Compound & System & Functional & Sc Bader charge q (ground state) [e] \\
\hline
monoclinic ZrO₂ & Mg_{Zr}-Sc_{Zr} complex, charge -1, atom: Sc with 6 O at 2.08 to 2.26 Å, part of the defect & r²SCAN & 2.09 \\